Calculated properties

r2SCAN ΔSCF on r2SCAN+rVV10 geometries gives an F atom (bonded to Mo; F-Mo 1.84 Å; one of 2 alike) of intact adsorbed MoF6 on hydroxylated monoclinic HfO2(001) surface (7.6 bridging OH/nm²) (coverage 0.95 × 10¹⁴ cm⁻²) (remark: its lab check passed, but had no case like this; at best metastable, as a reacted form is lower; less sure, as electrons probably drifted into a level that the hole pulls down) a F 1s BE (vs. E_vac of the adsorbate-free surface, one-point calibration to experiment) of 690.23 eV.